Calculated properties

1. amorphous InGaZnO4 of low density (5.24 g/cm³), O atom (bonded to 1 In and 2 Zn; 3.56 Å from the defect) at an O vacancy (charge 0; the missing O was bonded to 1 Ga and 3 Zn; nearest metals Ga at 1.6 Å, Zn at 1.7 Å, Zn at 2.5 Å, Zn at 2.6 Å and Zn at 3.7 Å): r²SCAN (remark: not checked against measurements; a learned potential made the glass; with the core hole its sign may differ) initial-state O 1s binding-energy shift (relative to its element's mean in the defect-free film) -0.39 eV, initial-state O 1s binding-energy shift (relative to the same atom without the defect) 0.20 eV